Computed values

Compound; Case; Method; Remark; Result
amorphous phase of In-Ga-Zn-O with 2:1:3 cation stoichiometry; "O atom (bonded to 1 In, 1 Ga and 2 Zn; 3.16 Å from the defect) at an O vacancy holding one H (charge +1; as H on metal; the missing O was bonded to 2 In and 1 Ga; nearest metals In at 2.1 Å, In at 2.3 Å, Ga at 2.7 Å, Zn at 3.0 Å and Ga at 3.2 Å)"; r2SCAN; "not checked against measurements; a learned potential made the glass; includes a lasting rearrangement of the glass; without the cell's charged background, about 0.2 eV higher per unit of positive charge; with the core hole its sign may differ"; "ΔE_B(O 1s, initial state) with respect to the pristine-film O average 0.66 eV; O 1s binding energy shift in the initial-state approximation, relative to the same atom without the defect 0.12 eV"
one adsorbed Ag atom on the bare (110) surface of NiAl; -; transition-state theory on rev-vdW-DF2 with r2SCAN+rVV10's prefactor; the same calculation in r2SCAN+rVV10 missed its lab check on barriers; "single-path hopping rate in the most favorable direction at 25 °C 3.8e+07 s⁻¹; single-path hopping rate in the most favorable direction at 100 °C 3.2e+08 s⁻¹; single-path hopping rate in the most favorable direction at 250 °C 3.7e+09 s⁻¹; single-path hopping rate in the most favorable direction at 400 °C 1.4e+10 s⁻¹"
MgO (magnesia); N–vacancy defect pair (N_O–v_O), charge 0, spin 1/2, about C2v symmetry, nucleus: Mg with 5 O at 2.02 to 2.09 Å, with the most spin, mean of 2 alike; r2SCAN on HSE06 geometries; -; "²⁵Mg NQCC 5.24 MHz; net spin within the atom's Voronoi cell 0.137 electrons"
amorphous InGaO_x (In/Ga = 1/5); "O atom (bonded to 3 Ga; 3.05 Å from the defect) at an O vacancy holding one H (charge +1; as H on metal; the missing O was bonded to 1 In and 2 Ga; nearest metals Ga at 1.7 Å, In at 2.1 Å, Ga at 2.3 Å, Ga at 3.2 Å and Ga at 3.4 Å)"; LAK on r2SCAN geometries; "such values missed their lab check; a learned potential made the glass"; electric quadrupole coupling constant C_Q of the O-17 nucleus 5.04 MHz
an extra Y atom in amorphous Ru50Zr50; relaxed from the largest voids, mean over sites; r2SCAN; "this method missed its lab check; a learned potential made the glass; single hops understate the barrier to diffusion"; lowest single-hop migration barrier 1.51 eV
parallel-stacked CdI₂-type ZnCl₂-on-PtS₂ bilayer, AbC AbC; stacking order: bottom → top, anions: uppercase, in-plane lattices: strained to match; r2SCAN+rVV10; not checked against measurements; "valence band maximum with respect to the top-side vacuum level, at 0.25 of the Γ→K distance -6.455 eV; contribution of layer 1 from the bottom to the valence band maximum 97 %; contribution of layer 2 from the bottom to the valence band maximum 3 %; CBM energy vs. the upper vacuum level (at 0.46 of Γ→M) -4.445 eV; share of the CBM partial charge density in layer 1 from the bottom 99 %; share of the CBM partial charge density in layer 2 from the bottom 1 %"
AlN:Ga,Lu (4.17 and 4.17 cat%, respectively), layered hexagonal structure with the layers fixed flat; no applied stress, one SQS realization with cell contents Al₄₄Ga₂Lu₂N₄₈; r2SCAN+rVV10; -; "unit-cell volume per cation site 19.97 Å³; ratio of the c to the a lattice parameter 1.263"
interstitial Mn in a-SiCN:H with 39 at.% H; ground-state site in each structural model, averaged over models; r2SCAN; "not checked against measurements; the glass is a bond-switching model"; trap level E_t − E_v (0/+2) 1.07 eV